## Sr2Bi2CuTi3O12 in C2
r2SCAN results
heat of formation: -2.6 eV/atom

## Ti2InN in P4/nmm
r2SCAN results
ρ: 6.30 g cm⁻³
decomposition energy (negative if stable): 150 meV/atom
cohesive energy (E_coh): 5.19 eV/atom
total density of states (TDOS) at E_F: 0.43 per eV per atom
experimental value: Ti2InN (P63/mmc): density 6.54 g/cm³ (theoretical density from lattice parameters)

## magnesium gallium germanide (Mg6GaGe2) in P-62m, (10-12) surface
r2SCAN results
remark: perhaps lowered by a distortion
surface energy γ: 0.9 J/m2

## MoBO4 in I4_1/amd, start: r²SCAN
spin-polarised G0W0@r²SCAN results
G0W0 quasiparticle energy of the lowest unoccupied d level measured from E_C (r2SCAN start): 0.00 eV

## calcium zinc silicide (Ca4ZnSi7) in C2
isotropic Eliashberg theory in r²SCAN results
superconducting critical temperature T_c from the isotropic Eliashberg equations: 0.3 K

## HfIr intermetallic in Cmcm
r2SCAN results
V/N: 18 A^3/atom

## thallium barium vanadium oxide (TlBaVO4) in P2_12_12_1, temperature: 300
Boltzmann equation in PET-MAD, on a structure that the potential relaxed and DFT didn't results
MLIP-BTE average phonon linewidth normalized by frequency at room temperature: 11.62 %

## magnesium hafnium zirconium nitride (Mg5Hf7Zr2N14) in C2/m
r²SCAN, for the best-conducting or the mean polarisation results
energy of the lowest-lying plasmon mode for the most conducting or the mean polarization: 1.92 eV

## lithium copper arsenide (Li2CuAs) in P6_3/mmc
r2SCAN results
ρ: 4.27 g cm⁻³
decomposition energy (negative if stable): -15 meV/atom
cohesive energy (E_coh): 3.07 eV/atom
total density of states (TDOS) at E_F: 0.08 per eV per atom

## titanium indium gallium carbide (Ti5InGaC3) in R3m
PBEsol results
modulus of rigidity (G): 120 GPa
Young's modulus (Y): 288 GPa

## copper platinum oxide (CuPtO2) in Pmmm, temperature: 300
Boltzmann equation in PET-MAD, on a structure that the potential relaxed and DFT didn't results
direction-averaged lattice thermal conductivity at room temperature from the phonon BTE with a machine-learning interatomic potential: 39.02 W/mK
phonon thermal conductivity in the direction of highest conductivity at room temperature from Boltzmann transport calculations with an ML potential: 67.68 W/mK
κ_L along the lowest-κ direction at room temperature (MLIP, BTE): 23.09 W/mK
κ_L,max/κ_L,min at room temperature (MLIP, BTE): 2.93
Tr(κ_L)/3 of the isotope-pure crystal at room temperature from the phonon Boltzmann equation with an ML interatomic potential: 40.45 W/mK
MLIP-BTE average phonon linewidth normalized by frequency at room temperature: 0.93 %

## LiAg3 intermetallic in Pm-3m, spin-orbit: if heavy
phonons alone in r²SCAN, at 300 K results
r2SCAN electron-phonon resistivity at room temperature, SOC-corrected where applicable: 3.24 uOhm cm
r2SCAN electron mean free path at room temperature, including any spin-orbit correction: 28.2 nm

## tantalum vanadium phosphide (TaVP4) in Cm
r²SCAN, with independent particles results
extinction coefficient κ of the film at a wavelength of 365 nm: 2.37
film refractive index at 365 nm: 4.09

## lead cadmium oxide (Pb2Cd3O7) in Cmc2_1
r2SCAN results
V/N: 14 A^3/atom

## GdTiO3 in Pnma
r²SCAN+U results
heat of formation: -3.5 eV/atom

## barium zinc oxide (BaZnO2) in P3_121
r2SCAN results
ion-clamped dielectric constant: 3.87
lowest zone-centre optical mode frequency: 76 cm-1
top of the phonon spectrum at Γ with the LO–TO correction applied: 629 cm-1
mean polar phonon frequency: 179 cm-1